{"compound": "tetragonal Ag4RuY5", "space_group": "P4/mmm", "method": "r2SCAN", "volume [Å³ per atom]": 22.9}
{"compound": "orthorhombic Mo6NbTaTi", "space_group": "Fmm2", "system": "Hf_Nb center, substituted fraction x = 1/4", "method": "PET-MAD-S 1.6 (machine-learned potential)", "substitution energy [eV]": 0.21}
{"compound": "rhombohedral La8P3SbTe4", "space_group": "R-3m", "method": "vdW-DF", "density of states within about 0.4 eV of the Fermi level [states/eV per atom]": 0.453}
{"compound": "CaMgLaAg", "space_group": "P4mm", "system": "neutral La vacancy, 32-atom cell, from the pure elements", "method": "SOGGA11", "remark": "doubtful: the cell isn't fully relaxed", "formation energy [eV]": 0.53}
{"compound": "monoclinic O6SnSr2Zr", "space_group": "P21/c", "method": "PBEsol", "formation energy [eV per atom]": -2.87}
{"compound": "tetragonal In2NNi6", "space_group": "P4/mmm", "method": "MS-PBEl", "density of states within about 0.4 eV of the Fermi level [states/eV per atom]": 0.733}
{"compound": "orthorhombic AlLa4Sn3", "space_group": "Pmm2", "system": "V_La⁰ center (next to 1 Al and 6 Sn), 32-atom supercell", "method": "r2SCAN", "density of states within about 0.4 eV of the Fermi level [states/eV per atom]": 0.753}
{"compound": "Mn2Al5", "space_group": "R-3m", "system": "V substituting for Mn, 1 in 8", "method": "r2SCAN", "density of states within about 0.4 eV of the Fermi level [states/eV per atom]": 0.598, "spin polarisation near the Fermi level [%]": -46.96, "largest spin moment on one atom [μB]": 2.761}